First-principles data

When the initial uptake of bis(ethylbenzene)molybdenum after the inhibitor butanal (100 Pa; a full layer wherever it stays) on bare (100) face of TiN vs. amorphous SiO2 with 4.1 OH per nm² (precursor at 10 Pa) is calculated with transition-state theory on r²SCAN+rVV10 (no better than guessing on published processes) (remark: this method missed its lab check on sticking probabilities; first steps on ideal surfaces, not a film's selectivity; one patch of a glass that a learned potential made; the limits are for a further step that takes 1 s or no time; the slab has a lower form; this approach missed its lab check on selectivity; uptake on SiO2 is rough; uptake on TiN(100) is rough), the lower limit of log10 of the uptake rate on TiN(100) over that on SiO2 (150 °C) is -47.8, the lower limit of log10 of the uptake rate on TiN(100) over that on SiO2 (250 °C) is -38.6, the lower limit of log10 of the uptake rate on TiN(100) over that on SiO2 (350 °C) is -32.4, the upper limit of log10 of the uptake rate on TiN(100) over that on SiO2 (150 °C) is -46.3, the upper limit of log10 of the uptake rate on TiN(100) over that on SiO2 (250 °C) is -34.8 and the upper limit of log10 of the uptake rate on TiN(100) over that on SiO2 (350 °C) is -27.0.